Simulation summary

| formula | space group | functional | result |
|---|---|---|---|
| Ni2PdZn8 | C2/m | r2SCAN | stiffness coefficient c11 188 GPa; stiffness coefficient c12 122 GPa; stiffness coefficient c13 72.4 GPa; stiffness coefficient c22 170 GPa; stiffness coefficient c23 107 GPa; stiffness coefficient c33 221 GPa |
| Bi12 La1 Ni4 | Im-3 | r2SCAN+rVV10 | stiffness coefficient c11 116 GPa; stiffness coefficient c12 49.6 GPa; stiffness coefficient c44 15.9 GPa |